Computed values

When YAlO3 in #74 is calculated with r2SCAN, the computed bandgap energy is 4.95 eV.

When GdCo4B in #191 is calculated with r2SCAN, the crystallographic density Dx is 8.99 g/cm³, the energy relative to competing phases is 49 meV atom⁻¹, the cohesive energy (E_coh) is 5.04 eV atom⁻¹ and the total DOS at the Fermi energy is 0.99 per eV per atom.

We ran r2SCAN+U on CoFeF6 in #14 and found that its volume per atom is 12.7 Å³/atom.

When CaMg3Te4 in Pmn21 is calculated with HSEsol, the volume per atom is 35.4 Å³/atom.

When MnAuSe4 in #10 is calculated with r2SCAN (remark: the magnetic order is undecided), the magnetic moment is 0.67 μB per atom.

We ran PBE on Cs2KCl in R-3m and found that its volume per atom is 69.1 Å³/atom.

We ran r2SCAN on MnBe3 in #194 and found that its magnetic moment is 0.62 μB per atom.

When ZnBe2N2 in #71 is calculated with BEEF-vdW, the magnetic moment is 0.00 μB per atom.

We ran HSEsol on KAg2As in #141 and found that its magnetic moment is 0.00 μB per atom.

We ran r2SCAN+rVV10 on HgPdS2 in #14 and found that its volume per atom is 20.3 Å³/atom.

We ran r2SCAN on Ag4SrCu2O8 in I4/mmm and found that its volume per atom is 15.5 Å³/atom.

We ran r2SCAN on Ti3Co2H10 in #139 and found that its magnetic moment is 0.00 μB per atom.